DFT results

- TiCoCuAl intermetallic (Pmm2, No. 25): SevenNet-l3i5 (machine-learned potential) ΔEf -0.23 eV/atom
- SrLa intermetallic (P-6m2, No. 187): PBEsol volume 41.4 Å³ per atom
- GaAl3O6 (R3), neutral Al vacancy (site 1 of 3), 40-atom cell: PBEsol average displacement of first-nearest-neighbor atoms away from the defect site 0.155 angstrom, maximum host-atom displacement 0.178 angstrom
- tin oxide SnO, fluorine substituting for oxygen in a sheet, 1/18 substitution: LDA (remark: doubtful) vacuum work function 2.80 eV